At the optB86b-vdW level, phenakite-type Li₂MoO₄ shows a longitudinal speed of sound of 4.72 km/s, a transverse speed of sound of 2.34 km/s and a Debye temperature of 324 K. In experiments on Fe3O4 (Fd-3m), the longitudinal speed of sound is 7.41 km/s (magnetite), the transverse speed of sound is 3407 m/s (magnetite, inverse spinel, single crystal, isotropic aggregate average from single-crystal constants, GHz ultrasonic interferometry) and the Debye temperature is 633 K (magnetite, from elastic constants). At the revPBE+D3 level, magnetite (Fe3O4) in Fd-3m (remark: D3 may have made this false) shows a longitudinal speed of sound of 6.77 km/s, a transverse speed of sound of 3.16 km/s and a Debye temperature of 485 K.